crystal; symmetry; method; result; experiment
Ti4Nb13; I4/m; r2SCAN; formation energy from the elements 0.05 eV per atom; -
A-site-ordered perovskite YMn3Al4O12; -; r2SCAN+U; calculated direct gap Eg^dir 2.98 eV; -
Cu3AsSe4; I-42m; r2SCAN; "calculated density 5.64 g cm⁻³; decomposition energy ΔEd (compound minus competing phases) -17 meV atom⁻¹; cohesive energy (E_coh) 3.28 eV per atom; total DOS at the Fermi energy 0.24 per eV per atom"; density = 5.61 g/cm³
Cs2ZrCl4F2; C2/m; HSE06; calculated band-gap energy 5.11 eV; -